When SrNb8O14 (Pbam, No. 55) is calculated with r2SCAN with the gap of HSE06, with independent particles, the film extinction coefficient at 365 nm is 1.22 and the real part of the film's complex refractive index at 365 nm is 2.88.

We ran Boltzmann equation in the hybrid HSE06 on Zn4Ta2O9 (P-3c1) and found that its HSE06 BTE fraction of phonon thermal conductivity arising from intermode tunneling at 300 K is 24.38 %, its ratio of maximum to minimum directional lattice thermal conductivity at 300 K from the Boltzmann transport equation with HSE06 is 1.14, its lattice contribution to the thermal conductivity at 300 K, minimized over direction (Boltzmann equation, HSE06 hybrid functional) is 2.67 W/mK, its mean relative phonon linewidth at 300 K (BTE, HSE06) is 4.77 % and its Tr(κ_ph)/3 at 300 K at the HSE06 level is 2.79 W/mK.

When InS (P6_3/mmc, No. 194) (carriers: holes) is calculated with PBEsol, with HSE06's band energies, the full-matrix-element hole mobility along the axis where it is largest is 77 cm²/Vs, the hole mobility perpendicular to the c axis in a tetragonal, trigonal or hexagonal crystal is 13 cm²/Vs, the c-axis hole mobility (tetragonal, trigonal or hexagonal crystal) is 77 cm²/Vs, the hole weighted mobility μ_w (mobility × DOS mass^(3/2)) is 47 cm²/Vs, the hole momentum relaxation time is 12 fs and the absolute value of the Seebeck coefficient S at p = 10¹⁸ cm⁻³ (p-type, same model) is 470 μV/K.

When MoB3 (R-3m, No. 166) is calculated with DFT-r2SCAN, the shear modulus of elasticity is 234 GPa and the Young's modulus is 548 GPa.

When HfTi2O6 (P4_2/mnm, No. 136) is calculated with DFT-r2SCAN, the calculated density is 6.16 g/cm^3, the decomposition energy (negative if stable) is 43 meV/atom and the cohesive energy is 7.09 eV per atom.

We ran r2SCAN+rVV10 on Mo2Co3Si Laves phase (remark: the magnetic order is undecided) and found that its maximum local moment m_max is 0.16 Bohr magnetons, its magnetisation μ_0M is 0.08 T, its magnitude of the spin polarization at the Fermi level is 18 % and its min(E_non-FM) − E_FM is 1 meV per magnetic atom.

When KScMo2O8 (P-3m1) is measured, the density is 3.21 g/cm³ (X-ray density). We ran r2SCAN+rVV10 on KScMo2O8 (P-3m1) and found that its calculated density is 3.30 g/cm^3, its decomposition energy (negative if stable) is -9 meV/atom and its cohesive energy is 5.91 eV per atom.

We ran DFT-HSE06 on Sc2HfO5 (Cmcm, No. 63) and found that its computed E_g^dir is 6.69 eV.

When ZnAlSbTe (R3m, No. 160) is calculated with DD-RSH-CAM with spin-orbit coupling, the computed smallest vertical gap relative to the band gap E_g, both from DD-RSH-CAM is 0.06 eV.

We ran DFT-r2SCAN on the (100) surface of Pa3Ru7P4 (C2/m) and found that its surface energy γ is 1.76 J/m^2.

When ScNbGe (I4/mmm, No. 139) is calculated with DFT-r2SCAN, the shear modulus of elasticity is 39 GPa and the Young's modulus is 105 GPa.

We ran r2SCAN+rVV10 on K2PbO2 (P-1, No. 2) and found that its calculated density is 4.84 g/cm^3, its decomposition energy (negative if stable) is -8 meV/atom and its cohesive energy is 3.56 eV per atom.

We ran DFT-r2SCAN on Zr3Al (I4/mmm) and found that its ρ_ph(300 K) along the best-conducting direction (r2SCAN, SOC-corrected where applicable) is 41.69 μΩ·cm.

When Cd2ZnTe2Se (I-4m2, No. 119) is calculated with r2SCAN+rVV10, the K_0 is 49 GPa.

When La3GdO (Pm-3m, No. 221) is calculated with Boltzmann equation in r2SCAN (remark: without scattering by electrons or spins; metallic, and in good metals electrons carry most of the heat; the lattice part leaves out scattering by electrons, so may be too high), the electronic thermal conductivity at 300 K from the Wiedemann–Franz law (PBEsol) is 16.00 W/mK, the κ_L,max/κ_L,min at 300 K (r2SCAN, BTE) is 1.00, the κ_lat along the lowest-conductivity axis (T = 300 K, r²SCAN) is 7.17 W/mK and the direction-averaged lattice contribution to the thermal conductivity at 300 K from Boltzmann transport theory at the r2SCAN level is 7.17 W/mK.

We ran r2SCAN, from the optical spectrum on lithiated spinel LiTiO2 and found that its intraband plasma frequency is 1.35 eV.

When CdAl4P4Se (R3m, No. 160) is calculated with r2SCANh (remark: without LO-TO splitting), the highest-frequency Γ mode without LO–TO splitting is 466 1/cm.

We ran DFT-r2SCAN on Mg2CdZnS4 (I-42m, No. 121) and found that its r2SCAN Boltzmann-transport lattice thermal conductivity κ_l along the best-conducting direction at 300 K is 10.93 W/mK.

We ran r2SCAN+U on the (10-10) surface of Zn3MnS4 (P3m1, No. 156) and found that its surface energy γ is 0.51 J/m^2.

When Gd2Ti2O5Te2 (I4/mmm, No. 139) is calculated with DFT-HSE06, the computed band gap E_g is 0.06 eV.

We ran G0W0 with spin-orbit coupling on CdSbAs (C2, No. 5) and found that its computed band gap E_g is 0.56 eV.

When Ag2CuFeO4 (P2/m) is calculated with r2SCAN+U, the K_0 is 148 GPa.

We ran DFT-r2SCAN on Pd5InP (P4/mmm, No. 123) and found that its calculated density is 10.36 g/cm^3, its decomposition energy (negative if stable) is -65 meV/atom, its cohesive energy is 4.35 eV per atom and its DOS at E_F is 0.15 per eV per atom.

We ran Boltzmann equation in the hybrid HSE06, with Nb's mass set to 180.9 on fersmite (CaNb2O6) (temperature: 300, mass of: Nb, mass: 180.9) and found that its orientationally averaged κ_ph at T = 300 K from the BTE with HSE06 force constants and an artificial mass for one element is 3.46 W/mK, its largest eigenvalue of the κ_l tensor at 300 K (Peierls–Boltzmann equation, HSE06, mass of one species rescaled) is 5.13 W/mK, its phonon thermal conductivity κ_ph in the lowest-κ direction at 300 K, from the Boltzmann equation with the HSE06 hybrid functional and a modified mass for one element is 2.62 W/mK, its ratio of maximum to minimum directional lattice thermal conductivity at 300 K from the Boltzmann transport equation with HSE06 and a modified atomic mass for one element is 1.96, its directionally averaged lattice thermal conductivity of the isotopically pure crystal at 300 K from the Boltzmann transport equation using HSE06, with an altered atomic mass for one element is 3.49 W/mK and its HSE06-BTE average phonon linewidth normalized by frequency at 300 K with mass substitution on one element is 2.14 %.

We ran r2SCAN, with a whole hole on BaCrP2O7 (P-1, No. 2) and found that its X-ray absorption cross section at the first maximum of the oxygen K edge in the full-core-hole approximation is 1.610 Mb, its position of the first O K-edge XANES peak (full core hole) is 536.5 eV, its O K-edge energy at the first inflection point (full core hole) is 534.1 eV and its position of the oxygen K-edge absorption maximum in the full core-hole (FCH) approximation is 536.5 eV.

When RbInO (C2/m) is calculated with DFT-r2SCAN, the ε_elec from r2SCAN is 4.95.

We ran DFT-r2SCAN on the (105) surface of Sc5OsZn4 (P4/mmm, No. 123) and found that its work function is 3.82 eV.

We ran r2SCAN+rVV10 on the (010) surface of RbAuS3 (C2/c, No. 15) and found that its ionization potential is 4.70 eV.

We ran r2SCAN+rVV10 on the (121) surface of orthorhombic CaTiO3 (Pnma) and found that its surface energy γ is 1.39 J/m^2.

We ran BSE on r2SCAN on scheelite-type SrMoO4 (I41/a) and found that its linear dichroism in O K-edge XAS is 0.86 Mb and its BSE core-exciton binding energy of the first O K-edge peak is 2.9 eV.

When CuGa5Se8 (P-42m, No. 111) is calculated with DFT-r2SCAN, the shear modulus of elasticity is 27 GPa and the Young's modulus is 68 GPa.

When HfSiS (P4/nmm) is calculated with Ziman's formula (on r2SCAN's electron-phonon coupling, with PBEsol's spin-orbit correction), the d ln ρ_e-ph/dT at T = 300 K (r2SCAN, SOC-corrected where applicable) is 0.413 % per K.